DFT results

| compound | symmetry | method | remark | result |
|---|---|---|---|---|
| cobalt zinc silicide (Co$_4$ZnSi$_3$) | R3 | r²SCAN | metallic, and in good metals electrons carry most of the heat | bulk over shear modulus 1.73; longitudinal sound speed 7.17 km/s; transverse sound speed 4.09 km/s; mean sound speed 4.55 km/s; Debye temperature 609 K; minimum lattice thermal conductivity 1.7 W/(m K) |
| Sc$_3$RuGa$_3$Sn$_2$ intermetallic | P$\bar{6}$2m | r²SCAN | - | field gradient Vzz (Sn) -11.3 ×10²¹ V/m²; field gradient's asymmetry (Sn) 0.00 |
| CaMn5P3 | Cmcm | r²SCAN | - | states at the Fermi level per eV per atom of its element (Ca 3d) 0.22; states at the Fermi level per eV per atom of its element (Mn 3d) 0.56; states at the Fermi level per eV per atom of its element (P 3p) 0.16 |
| silver gold gallium antimonide (AgAu$_7$Ga$_2$Sb$_2$) | I4/mmm | r²SCAN | - | colour CIELAB (L*) 91; colour CIELAB (a*) -2; colour CIELAB (b*) 6; colour CIELAB (C*) 7 |